Calculated properties

PET-OMAD-S (machine-learned potential) predicts that Pt<sub>4</sub>ZnIn<sub>2</sub>Ga in Fmm2 (remark: doubtful: the cell and its end members may not have kept one structure) has a mixing enthalpy with respect to I4/mmm Pt<sub>4</sub>Zn<sub>3</sub>Ga and I4/mmm Pt<sub>4</sub>In<sub>3</sub>Ga of 32.95 meV atom⁻¹.